{"formula": "CCHCHC adsorbed on Ru(0001)", "xc": "rev-vdW-DF2", "remark": "this method missed its lab check", "formation energy (reference species: CH4(g), H2(g)) [eV]": 3.38}